Calculated properties

PBEsol+DMFT at 600 K predicts that ZnNiRuO₄ (No. 91) has a relative spectral weight of the magnetic ions at the poorer edge of that gap of 0.00 %.
r2SCAN+D4 predicts that vanadium ditelluride (No. 164) (remark: the magnetic order is undecided) has a maximum on-site magnetic moment of 1.57 μB, a magnetisation μ0M of 0.20 T, a spin polarization ratio at the Fermi energy (absolute value) of 57 % and an energetic preference for ferromagnetism over the lowest-lying alternative ordering of 2 meV per magnetic atom.
DFT (r2SCAN) predicts that Fe9Si (I41/a) has a theoretical bandgap energy of 0.00 eV.
r2SCAN+rVV10 predicts that GdBi₃O₆ (No. 121) has a V/N of 16.9 Å3/atom.
DFT (r2SCAN) predicts that SrMg2O3 (Immm) has a V/N of 12.2 Å3/atom.
r2SCAN+rVV10 predicts that TiAsTe (No. 71) has a net magnetization of 0.00 μB per atom.
DFT (r2SCAN) gives V₂NiCuSi₂ (No. 26) a heat of formation of -0.46 eV/atom.
r2SCAN+rVV10 gives CsRb₃MgCr₃Cl₁₂ (No. 148) a V/N of 24.7 Å3/atom.
DFT (r2SCAN) gives Mn₂Fe₅GaN₈ (No. 35) a modulus of elasticity in shear of 62 GPa and a tensile modulus of 165 GPa.
DFT (r2SCAN) gives TbTiVN₄ (No. 19) (remark: 4f levels left out) a theoretical bandgap energy of 1.68 eV.
hybrid DFT (HSE06) gives Cs₂MgGe₄ (No. 63) a theoretical bandgap energy of 1.70 eV.
DFT (r2SCAN) predicts that TaPt (No. 51) has a modulus of elasticity in shear of 113 GPa and a tensile modulus of 297 GPa.